Simulation summary

Compound & Symmetry & Theory & Lowest q = 0 optical phonon frequency ν$_{opt}$ (minus sign if imaginary) [1/cm] \\
\hline
K$_4$AgCl$_5$ & #71 & PET-OMat-S (machine-learned potential) & -65.81 \\